Simulation summary

[LDA] CuPtCo (P3m1), +0.8% (0001) biaxial strain: calculated energy band gap = 0.00 eV
[HSE06@PBE] rhombohedral aluminum trifluoride, strained +0.75% in shear between [1-100] and [11-20]: calculated energy band gap = 10.25 eV [experimental value: unstrained AlF3 (R-3c): band gap = 11.0 eV (approximate value)]